Calculated properties

HISS gives C_{O} in monoclinic ZrO2 (P21/c) (on O bonded to 3 Zr at 2.09 Å on average, magnetization 2 μB per cell at charge +2 and 1 μB per cell at charge +1, not the lowest-energy form at charge +1) (remark: one charge is never the lowest (negative U); the spin is unsure; such barriers missed their lab check, and real ones can be far lower) an electron capture barrier from Marcus theory (initial charge state +2) of 0.40 eV.